Computed values

## LaIr2P (space group P4/nmm)
r2SCAN results
calculated band gap: 0.00 eV

## cubic perovskite MnTlCl$_{3}$, transition: Néel
r2SCAN+U+rVV10 fit to orders, Monte Carlo results
Néel point from a spin-model fit to magnetic orders: 120 K
measured: MnTlCl3 (phase not stated): Néel temperature = 118 K (neutron scattering)

## strontium manganese oxide SrMnO$_{4}$ (space group P2$_{1}$/c, monoclinic)
r2SCAN+U results
remark: the magnetic order is undecided
magnetization M: 0.17 Bohr magnetons per atom

## NaBaAs (space group P63/mmc)
r2SCAN+rVV10 results
formation enthalpy: -1.03 eV atom⁻¹

## cesium rhenium fluoride Cs$_{2}$ReF$_{6}$ (space group P$\bar{3}$m1, trigonal)
r2SCAN+rVV10 results
maximum on-site magnetic moment: 1.47 μ_B
net magnetization: 0.00 T
energy by which FM order is favored over the best competing order: -1 meV per magnetic atom

## yttrium chromium oxide Y$_{2}$CrO$_{4}$ (space group I4/mmm, tetragonal)
r2SCAN+U results
magnetization M: 0.00 Bohr magnetons per atom

## magnesium fluoride MgF$_{2}$ (space group I4$_{1}$/amd, tetragonal)
r2SCAN+D3 results
magnetization M: 0.00 Bohr magnetons per atom

## potassium gold hydride KAuH$_{2}$ (space group I4/mcm, tetragonal)
an optimally tuned hybrid (PBE-based, with a spin-orbit correction) results
offset of the lowest direct gap above the band gap, calculated with the optimally tuned hybrid: 1.54 eV